DFT results

Co4SrBaO8 in P-3, +3% uniaxial strain along [0001] by DFT (PBEsol) → largest spin moment on one atom 2.040 μB, energy relative to the unstrained cell 3.888 meV/atom, uniaxial stress, positive in tension 3.107 GPa
Mo2Hf2C3 in R-3m by DFT (PBEsol) → density of states within about 0.2 eV of the Fermi level 0.472 states/eV per atom
In2B2As3Sb in Fmm2, at 1 GPa by r2SCAN meta-GGA → volume 21 Å³/atom
Au2Mo in P6/mmm by r2SCAN meta-GGA → volume 17 Å³/atom
Bi4Te3 in R-3m by rev-vdW-DF2 → formation energy -0.2 eV/atom
C6H4F4Br2N2 in P-1 by r2SCAN+D3(BJ) → formation energy -0.5 eV/atom
NaAg2AlCl6 in Fm-3m by HSE06 hybrid DFT (remark: doubtful) → hole mass (harmonic mean over directions) 1.500 m_e
BiTiSr2O6 in R-3 by MACE-MPA-0 (machine-learned potential) (remark: without LO-TO splitting) → highest zone-center phonon 657 cm-1
In4Ga2Te3Se3 in P3m1, +2.4% biaxial strain in the (0001) plane, other dimensions held by rev-vdW-DF2 → energy relative to the unstrained cell 7.718 meV/atom, mean in-plane stress, positive in tension 1.716 GPa
Li8Au in I4/mmm by PET-MAD-S 1.6 (machine-learned potential) → shear modulus (Hill average) 12.33 GPa, Young's modulus (Hill average) 31.01 GPa, elastic constant C11 40.83 GPa, elastic constant C12 4.92 GPa, elastic constant C13 16.36 GPa, elastic constant C33 36.13 GPa
MnPt10 in C2/m by DFT (PBEsol) → density of states within about 0.4 eV of the Fermi level 1.217 states/eV per atom, spin polarisation near the Fermi level 14.16 %, largest spin moment on one atom 3.590 μB
PdZr6Se2 in P-62m, at 5 GPa by HSE06 hybrid DFT → density of states within about 0.2 eV of the Fermi level 0.375 states/eV per atom